Calculated properties

## Ir1 Mg2 O6 Tc1 [R3, no. 146], double counting: following, bands: r2scan, kelvin: 600
r2SCAN+DMFT at 600 K results
relative change in ρ at one-tenth of the assumed scattering rate: 19 %
DMFT power factor in the paramagnetic state at 600 K: 6.1 μW/(cm K²)
κ_el (DMFT, PM phase, T = 600 K): 2.7 W/(m K)

## Al2 B2 Mn2 Ni1 [P2/m, no. 10], double counting: fixed, bands: r2scan, kelvin: 600
r2SCAN+DMFT at 600 K with a fixed double counting results
relative change in ρ at one-tenth of the assumed scattering rate: 49 %

## Heusler Co2HfSn [Fm-3m], double counting: fixed, bands: r2scan, kelvin: 600
r2SCAN+DMFT at 600 K with a fixed double counting results
relative change in ρ at one-tenth of the assumed scattering rate: 35 %
κ_el (DMFT, PM phase, T = 600 K): 8.0 W/(m K)

## Fe6 Ge6 Ta1 [P6/mmm, no. 191], double counting: fixed, bands: r2scan, kelvin: 600
r2SCAN+DMFT at 600 K with a fixed double counting results
relative change in ρ at one-tenth of the assumed scattering rate: 11 %
κ_el (DMFT, PM phase, T = 600 K): 11.0 W/(m K)

## Zr2MnCo4SnSb2 [P3m1], double counting: fixed, bands: r2scan, kelvin: 600
r2SCAN+DMFT at 600 K with a fixed double counting results
relative change in ρ at one-tenth of the assumed scattering rate: 5 %
DMFT power factor in the paramagnetic state at 600 K: 1.9 μW/(cm K²)
κ_el (DMFT, PM phase, T = 600 K): 2.9 W/(m K)

## Fe2 Ge1 Mn1 N1 [I4/mcm, no. 140]
r2SCAN+DMFT at 600 K with a fixed double counting results
relative change in ρ at one-tenth of the assumed scattering rate: 1 %
DMFT power factor in the paramagnetic state at 600 K: 1.4 μW/(cm K²)
κ_el (DMFT, PM phase, T = 600 K): 7.9 W/(m K)

## KMn4As3 [P4/mmm], double counting: fixed, bands: r2scan, kelvin: 600
r2SCAN+DMFT at 600 K with a fixed double counting results
relative change in ρ at one-tenth of the assumed scattering rate: 3 %
DMFT power factor in the paramagnetic state at 600 K: 0.0 μW/(cm K²)
κ_el (DMFT, PM phase, T = 600 K): 2.1 W/(m K)

## TmCr6GaGe5 [Pm], double counting: fixed, bands: r2scan, kelvin: 600
r2SCAN+DMFT at 600 K with a fixed double counting results
relative change in ρ at one-tenth of the assumed scattering rate: 58 %

## Fe3 Ti1 [Fm-3m, no. 225], double counting: fixed, bands: r2scan, kelvin: 600
r2SCAN+DMFT at 600 K with a fixed double counting results
relative change in ρ at one-tenth of the assumed scattering rate: 20 %
DMFT power factor in the paramagnetic state at 600 K: 0.0 μW/(cm K²)
κ_el (DMFT, PM phase, T = 600 K): 13.7 W/(m K)

## γ2-Mn5Al8 [R3m, no. 160], double counting: fixed, bands: r2scan, kelvin: 600
r2SCAN+DMFT at 600 K with a fixed double counting results
relative change in ρ at one-tenth of the assumed scattering rate: 2 %
DMFT power factor in the paramagnetic state at 600 K: 0.3 μW/(cm K²)
κ_el (DMFT, PM phase, T = 600 K): 5.4 W/(m K)

## Fe1 Ge1 Mg1 [P4/nmm, no. 129], double counting: fixed, bands: r2scan, kelvin: 600
r2SCAN+DMFT at 600 K with a fixed double counting results
relative change in ρ at one-tenth of the assumed scattering rate: 3 %
κ_el (DMFT, PM phase, T = 600 K): 6.0 W/(m K)

## CaLa3Rh4O14 [R-3m], double counting: following, bands: r2scan, kelvin: 600
r2SCAN+DMFT at 600 K results
relative change in ρ at one-tenth of the assumed scattering rate: 30 %
κ_el (DMFT, PM phase, T = 600 K): 3.4 W/(m K)

## Co7ZnB4 [Cmmm]
r2SCAN+DMFT at 600 K with a fixed double counting results
relative change in ρ at one-tenth of the assumed scattering rate: 43 %
κ_el (DMFT, PM phase, T = 600 K): 16.7 W/(m K)

## 4H-BaRuO3 [P63/mmc], double counting: following, bands: r2scan, kelvin: 600
r2SCAN+DMFT at 600 K results
relative change in ρ at one-tenth of the assumed scattering rate: 41 %
κ_el (DMFT, PM phase, T = 600 K): 4.1 W/(m K)

## Fe1 N2 Ta1 [P63/mmc, no. 194], double counting: fixed, bands: r2scan, kelvin: 600
r2SCAN+DMFT at 600 K with a fixed double counting results
relative change in ρ at one-tenth of the assumed scattering rate: 87 %

## Ho1 Mn9 Sc2 [R-3m, no. 166], double counting: fixed, bands: r2scan, kelvin: 600
r2SCAN+DMFT at 600 K with a fixed double counting results
relative change in ρ at one-tenth of the assumed scattering rate: 3 %
DMFT power factor in the paramagnetic state at 600 K: 0.0 μW/(cm K²)
κ_el (DMFT, PM phase, T = 600 K): 10.1 W/(m K)

## O7 V3 [I4/mmm, no. 139]
r2SCAN+DMFT at 600 K results
relative change in ρ at one-tenth of the assumed scattering rate: 48 %

## Co3 Ni1 [Pm-3m, no. 221], double counting: fixed, bands: r2scan, kelvin: 600
r2SCAN+DMFT at 600 K with a fixed double counting results
relative change in ρ at one-tenth of the assumed scattering rate: 37 %
κ_el (DMFT, PM phase, T = 600 K): 47.2 W/(m K)

## Co8 Fe4 Ga3 Ge1 [R-3m, no. 166]
r2SCAN+DMFT at 600 K with a fixed double counting results
relative change in ρ at one-tenth of the assumed scattering rate: 8 %
DMFT power factor in the paramagnetic state at 600 K: 3.2 μW/(cm K²)
κ_el (DMFT, PM phase, T = 600 K): 8.8 W/(m K)

## B6 Co13 Ni8 Ta2 [Fm-3m, no. 225], double counting: fixed, bands: r2scan, kelvin: 600
r2SCAN+DMFT at 600 K with a fixed double counting results
relative change in ρ at one-tenth of the assumed scattering rate: 38 %
κ_el (DMFT, PM phase, T = 600 K): 15.0 W/(m K)

## Co1 Pt3 [Cmmm, no. 65], u: 5.0, double counting: fixed, bands: pbesol, kelvin: 600
PBEsol+DMFT at 600 K with U = 5 eV and a fixed double counting results
relative change in ρ at one-tenth of the assumed scattering rate: 39 %
DMFT power factor in the paramagnetic state at 600 K: 2.2 μW/(cm K²)
κ_el (DMFT, PM phase, T = 600 K): 52.0 W/(m K)

## Co1 Mn3 P12 Th1 [R-3, no. 148], double counting: fixed, bands: r2scan, kelvin: 600
r2SCAN+DMFT at 600 K with a fixed double counting results
relative change in ρ at one-tenth of the assumed scattering rate: 36 %
κ_el (DMFT, PM phase, T = 600 K): 4.3 W/(m K)

## Co24 Ta5 [I-43m, no. 217], double counting: fixed, bands: r2scan, kelvin: 600
r2SCAN+DMFT at 600 K with a fixed double counting results
relative change in ρ at one-tenth of the assumed scattering rate: 9 %
κ_el (DMFT, PM phase, T = 600 K): 13.9 W/(m K)

## Cu1 Li1 O8 Ru4 [F-43m, no. 216], double counting: following, bands: r2scan, kelvin: 600
r2SCAN+DMFT at 600 K results
relative change in ρ at one-tenth of the assumed scattering rate: 13 %
κ_el (DMFT, PM phase, T = 600 K): 2.2 W/(m K)